Simulation summary

clean (111)-oriented copper surface, one impact of a neutral 25 eV F atom, normal incidence, aim line 0.71 Å off one topmost Cu and 1.90 Å off a second topmost Cu, 0 K by PBEsol molecular dynamics (remark: not checked against measurements; one trajectory, not a mean) -> maximum depth d_max of F below the topmost host atom (negative above it) -0.48 Å, maximum recoil energy ER,max over slab atoms 9.98 eV